Simulation summary

| Formula | Space group | Case | Functional | Remark | Result | lab value |
|---|---|---|---|---|---|---|
| Zn2Al3 | P-3m1 | (10-10) surface, 9.7 Å film | rMS-RPBEl | doubtful: it includes the strain energy of another functional's geometry | surface energy 0.94 J/m^2 | - |
| Sc2Pd2Sn | P4/mbm | - | r2SCAN meta-GGA | - | enthalpy of formation -0.92 eV atom⁻¹ | - |
| chalcopyrite copper gallium sulfide | - | Zr replacing Cu, 1 of 8 replaced | SCAN | doubtful: the moment doesn't fit the electron count, so bands are partly filled on this k-mesh | total spin magnetic moment of the cell 1.667 μB; largest local magnetic moment (spin contribution) 0.881 μB | - |
| Sc2TiAs3 | I4/mmm | (110) surface, 10.6 Å film | r2SCAN+rVV10 | - | work function φ 4.01 eV | - |
| 4H-silver | - | Ir on a lattice site (site 2 of 2), 1 of 36 replaced | r2SCAN meta-GGA | doubtful: the k-mesh, or the interpolation on it, may be too coarse | density of electronic states g(E) within roughly 0.4 eV on either side of the Fermi level 0.306 states/eV per atom | - |
| Bi3SbV4O16 | P2 | - | DFT (PBEsol) | - | volume per atom 13.1 Å³ per atom | - |
| KLaFe2O6 | P4/mmm | - | r2SCAN+rVV10 | doubtful | near-EF spin polarization 3.60 % | - |
| Co3IrAl3Ga | Pmmm | - | r2SCAN meta-GGA | - | density of electronic states g(E) within roughly 0.4 eV on either side of the Fermi level 0.329 states/eV per atom; near-EF spin polarization 42.96 %; G_VRH 104.1 GPa; Hill Young's modulus EH 266.2 GPa; largest local magnetic moment (spin contribution) 0.412 μB; alloy formation enthalpy from the Pmmm parent compounds Co3IrAl4 and Co3IrGa4 -18.48 meV atom⁻¹ | - |
| Mg6LaCu2 | P4/mmm | - | rMS-RPBEl | doubtful: the k-mesh, or the interpolation on it, may be too coarse | density of electronic states g(E) within roughly 0.4 eV on either side of the Fermi level 0.556 states/eV per atom | - |
| In4Ga3AlP8 | Pm | neutral Ga-on-P antisite (site 6 of 8), 32-atom cell, from the pure elements | r2SCAN meta-GGA | doubtful | defect formation enthalpy ΔHf 2.85 eV | - |
| Sc4Pd2AuIn(11-20) surface | R-3m | 9.5 Å thick film | r2SCAN meta-GGA | - | density of electronic states g(E) within roughly 0.2 eV on either side of the Fermi level 0.748 states/eV per atom | - |
| Cd2HgSSe2 | I-4m2 | - | DFT (PBEsol) | - | G_VRH 15.33 GPa; Hill Young's modulus EH 42.09 GPa; C11 81.31 GPa; C12 35.52 GPa; C13 49.30 GPa; C33 65.72 GPa | - |
| La2Rh2Pd | P4/mbm | (101) surface, 12.0 Å film | r2SCAN meta-GGA | - | mean NN distance 2.679 Å; geometric slab thickness excluding atomic radii 11.50 Å; min. internuclear distance 2.354 Å | - |
| MgB2GeO6 | R-3 | Sb substituting for Mg, 14.3% Sb | r2SCAN meta-GGA | - | lattice parameter along the a axis 4.614 Å; lattice parameter c 14.67 Å; average distance from the impurity site to the 6 nearest atoms 2.262 Å; lattice volume change on a per-atom basis 3.693 % | - |
| W3Cr2 | P4/mmm | (101) surface, 11.9 Å film | r2SCAN meta-GGA | - | mean NN distance 2.594 Å; geometric slab thickness excluding atomic radii 11.21 Å; min. internuclear distance 2.501 Å | - |
| tantalum diboride (TaB2) | P-3m1 | - | MS0 | - | density of electronic states g(E) within roughly 0.4 eV on either side of the Fermi level 0.327 states/eV per atom | - |
| TiAl3N4 | I4/mmm | neutral antisite Al on the Ti sublattice, supercell size: 40 atoms | HSE06 hybrid DFT | - | density of electronic states g(E) within roughly 0.4 eV on either side of the Fermi level 0.164 states/eV per atom | - |
| potassium silver carbonate (KAgCO3) | Ibca | Si replacing C, 1 of 4 replaced | r2SCAN+D4 | - | ΔE_sub -2.11 eV | - |
| BaFeRhP2(100) surface | I-4m2 | 3.8 Å thick film | PBEsol+DMFT | - | maximum dynamically screened moment of a d shell in the paramagnetic state 1.946 μB; highest instantaneous on-site magnetic moment of the d electrons 2.340 μB | - |
| Mn3Fe | - | (0001) film, about 12 Å thick ({0001} on the underlying hexagonal axes), with Sn for the outermost Fe | DFT (PBEsol) | - | work function φ 4.35 eV | - |
| ZrPt2Se3Te3 | Cm | - | rVV10 | - | volume per atom 25.5 Å³ per atom | - |
| wurtzite cadmium oxide(11-20) surface | - | 9.1 Å thick film | PBEsol+D3 | - | calculated band gap 0.65 eV | bulk CdO (Fm-3m): optical gap 2.1 eV (mostly optical values, may exceed electronic gap) |
| Sr3VSi2O8 | P-3m1 | neutral Sr vacancy (6-fold site), 42-atom cell, from the pure elements | DFT (PBEsol) | - | defect formation enthalpy ΔHf 3.19 eV | - |
| PtPS(110) surface | P2_13 | 8.2 Å thick film | DFT-LDA | - | work function φ 5.31 eV | - |